Crystal; Symmetry; System; Method; Remark; Formation enthalpy [eV]
SrBi2Al2O7; R32; neutral O vacancy defect (2-fold site), supercell size: 48 atoms, reference: pure elements; LDA; doubtful: it includes the strain energy of another functional's geometry; 6.3
Zn3S2Te; Imm2; neutral Te-on-S antisite, supercell size: 30 atoms, reference: pure elements; PBEsol; -; 1.0